Simulation summary

When tetragonal RuPdSi2 in No. 123 is calculated with rSCAN, the electronic DOS in a window of about ±0.2 eV centered on the Fermi energy is 0.403 states/eV per atom and the average vF is 5.509 10⁵ m/s.